DD-PBE0 on HSE06 geometries run on bixbyite In2O3 (Ia-3), Mo on In's site next to interstitial F, charge 0, spin 1, on the In site with 6 O at a mean 2.19 Å, about C1 symmetry, nucleus: In with 6 O at 2.13 to 2.23 Å, 3.4 Å from the atom with the most spin (remark: the isotropic part lacks core polarization) finished: Fermi contact hyperfine parameter a of ¹¹⁵In = 94.1 MHz, axial component of the ¹¹⁵In hyperfine tensor, (A∥ − a_iso)/2 = 1.75 MHz
PBEsol on HSE06 geometries run on InGaZnO4 (P2/m), Mg on Zn's site next to W on In's site, Ga and Zn ordered in rows, charge +1, spin 1, on the In site with 6 O at a mean 2.19 Å, about C1 symmetry, nucleus: In with 6 O at 2.14 to 2.23 Å, 3.34 Å from the atom with the most spin (remark: sensitive to the k-mesh; the isotropic part lacks core polarization) finished: Fermi contact hyperfine parameter a of ¹¹⁵In = 397 MHz, axial component of the ¹¹⁵In hyperfine tensor, (A∥ − a_iso)/2 = 2.77 MHz
r²SCAN on HSE06 geometries run on InP, P_{In}–Si_{In}, charge +2, spin 1/2, about Cs symmetry, nucleus: In with 4 P at 2.54 to 2.63 Å, 6.7 Å from the atom with the most spin (remark: the isotropic part lacks core polarization; in a test radical the isotropic part was over 25% off the all-electron value) finished: Fermi contact hyperfine parameter a of ¹¹⁵In = 132 MHz, axial component of the ¹¹⁵In hyperfine tensor, (A∥ − a_iso)/2 = 12.6 MHz